First-principles data

amorphous In-Ga-Zn oxide (In:Ga:Zn = 2:3:1), O atom (bonded to 2 In and 2 Ga; to 1 In and 2 Ga without the defect; 3.42 Å from the defect) at an O vacancy (charge +2; the missing O was bonded to 1 In and 2 Ga; nearest metals Ga at 2.0 Å, In at 2.0 Å, Ga at 3.0 Å, Ga at 3.1 Å and Ga at 3.5 Å)
functional: r2SCAN
remark: not checked against measurements; a learned potential made the glass; without the cell's charged background, about 0.2 eV higher per unit of positive charge; with the core hole its sign may differ
initial-state O 1s binding energy relative to the average for oxygen in the defect-free film: 0.37 eV
initial-state O 1s core-level shift (CLS) from the same atom's binding energy in the pristine structure: 0.04 eV

MgO (Fm-3m), N on O's site next to Na on Mg's site, charge 0, spin 1, about C2v symmetry, nucleus: O with 6 Mg at 2.09 to 2.13 Å, 2.92 Å from the atom with the most spin, mean of 4 alike
functional: r²SCAN on HSE06 geometries
¹⁷O NQCC: 0.56 MHz
Voronoi spin population of the atom: 0.040 electrons

AuAl2 (Fm-3m), fluorite-type structure, in shear on (111) along [11-2], other stresses relaxed
functional: r2SCAN
remark: this method missed its lab check; in r2SCAN an instability sets in before the peak
theoretical strength in shear τth (first local maximum of the Cauchy stress): 9.91 GPa
ideal-strength-to-shear-modulus ratio: 0.294

CH3OH* → CH3O* + H* on Ir(211) at a MeCp precoverage of 1.6 nm⁻², lateral cell area: 1.82 nm²
functional: harmonic transition-state theory on RPBE//rev-vdW-DF2
remark: any barrier to entering the layer is left out
log10 of the reactive sticking coefficient at 300 °C, neglecting site blocking by the layer: -5.8

interstitial H near the SiO2/Si0.75Ge0.25(001) interface, with Si0.75Ge0.25 strained to match Si, z = 1.0 Å into a-SiO2 (z = 0 at interface 2), nearest bonded atoms 1 O at q = +1 and 1 Si at q = -1
functional: r2SCAN
remark: one site in one model; the same calculation in HSE06 missed its lab check
E(+1/-1) − EV, with EV of Si0.75Ge0.25: 0.39 eV

monoclinic hafnium dioxide (No. 14), O_i-H_i associate, μ_tot(q = 0) = 1 μB, μ_tot(q = -1) = 0 μB
functional: HISS
remark: one charge is never the lowest (negative U); the host also self-traps holes; such values missed their lab check
vertical transition energy for radiative hole capture, initial charge state -1: 0.47 eV
optical ionization energy (vertical) for hole detrapping from charge 0: 3.96 eV

amorphous In-Ga-Zn oxide (In:Ga:Zn = 3:2:1), In atom (bonded to 6 O; 3.97 Å from the defect) at an O vacancy (charge 0; the missing O was bonded to 1 In and 2 Ga; nearest metals In at 1.7 Å, Ga at 1.8 Å, Ga at 2.6 Å, Ga at 3.1 Å and In at 3.8 Å)
functional: HSE06 on r²SCAN geometries
remark: such values missed their lab check, which had only other elements; a learned potential made the glass
indium-115 quadrupolar coupling C_Q: -137 MHz

Ga2O3 (amorphous), Ga atom (bonded to 4 O at 1.79 to 1.89 Å) (the lower in coupling of 2 such), sample 6, generated by quenching, no defect introduced
functional: HSE06 on r²SCAN geometries
remark: such values missed their lab check; a learned potential made the glass
⁷¹Ga NMR quadrupolar coupling parameter C_Q: -19.7 MHz

Rh (Fm-3m), in shear on (001) along [110], other stresses relaxed
functional: r2SCAN
frequency of the softest non-translational phonon mode in a small supercell under 10.5% shear strain (negative values denote imaginary modes): 1.43 THz

bare Ni(111) substrate, ordered monolayer of the phosphonic acid C7H9O3P (R-PO(OH)2 → RPO3H* + ½ H2, R = benzyl), areal density 4.81 nm⁻², 2-molecule supercell
functional: BEEF-vdW on rev-vdW-DF2 geometries
remark: this kind of calculation missed its lab check; such changes were mostly too negative
WF shift vs. uncoated substrate: -0.90 eV

Mg and Zr co-doped wurtzite AlN (16.7% and 16.7% of cation sites, respectively), biaxially strained (-3%) (0001) film, single Al32Mg8Zr8N48 SQS, coherent polarization reversal through the layered hexagonal phase
functional: r2SCAN
remark: not checked against measurements
polarization switching barrier: 478.6 meV per formula unit
energy of the switched state referenced to the as-built state, dopants staying on the same sites: -5.0 meV per formula unit
Ps along c (ΔP/2): 132.5 μC cm⁻²

gas-phase ligand exchange Al(CH3CH(CH3)O)(CH3)2 + SiCl(CH3)3 → Al(CH3)2Cl + Si(CH3)3(OCH(CH3)2)
functional: r²SCAN-D4//ωB97X-D3(BJ)
remark: not checked against measurements
enthalpy change of the reaction at 298 K: -22.2 kJ/mol